Calculated properties

r2SCAN molecular dynamics predicts that the recoil ejection of SiI from the surface of H/Si(100)-(2×1) (1 H per dimer atom, then H → I at 6.8 nm⁻²) (kick along the outward normal to the group SiI as a whole, which has 3 Si-Si bonds to the surface and whose Si lies 2.45 Å below the highest atom, 1.18 nm² cell at 0 K, one trajectory after a recoil of 27.43 eV, the departing fragment being the kicked atoms with any ligands that hung on them, less any that have broken away) has a magnetic moment within the departing fragment's atomic spheres (at 67.3 fs) of 0.16 μB, a magnetic moment within the departing fragment's atomic spheres (at 77.73 fs) of 0.11 μB, a magnetic moment within the departing fragment's atomic spheres (at 88.36 fs) of 0.08 μB, a magnetic moment within the departing fragment's atomic spheres (at 134.21 fs) of 0.50 μB and a magnetic moment within the departing fragment's atomic spheres (at 147.35 fs) of 0.51 μB.